Computed values

We ran HISS on GaAlPt$_{4}$Lu$_{4}$ (#12) and found that its average volume per atom is 20 A^3/atom.
When KLa2NbO6 (C2/m) is calculated with Hartree-Fock, the average volume per atom is 16 A^3/atom.
We ran HSE06 hybrid DFT on MoNbTiP$_{3}$ (#146) and found that its average volume per atom is 15 A^3/atom.
When GaTaO4 (F-43m) is calculated with OFR2, the average volume per atom is 25 A^3/atom.
When WRb$_{2}$OCl$_{5}$ (#107) is calculated with HSE06 hybrid DFT, the average volume per atom is 28 A^3/atom.
When TaC$_{2}$ (#191) is calculated with rev-vdW-DF2, the average volume per atom is 9 A^3/atom.
We ran SevenNet-l3i5 (machine-learned potential) on Ta$_{2}$BaO$_{6}$ (#12) and found that its average volume per atom is 16 A^3/atom.
We ran DFT (PBEsol) on B$_{3}$N$_{2}$P (#44) (-1.5% isotropic strain within the (100) plane) and found that its average volume per atom is 7 A^3/atom.
When Na2HOBr (P21/m) is calculated with DFT (PBEsol), the average volume per atom is 17 A^3/atom.
When Ti$_{2}$Ge (#129) is calculated with r2SCAN-L, the average volume per atom is 16 A^3/atom.
We ran PET-OMAD-S (machine-learned potential) on CuPt$_{4}$Cd$_{3}$ (#139) and found that its average volume per atom is 16 A^3/atom.
We ran r2SCAN meta-GGA on Al$_{3}$InP$_{2}$As$_{2}$ (#8) and found that its average volume per atom is 23 A^3/atom.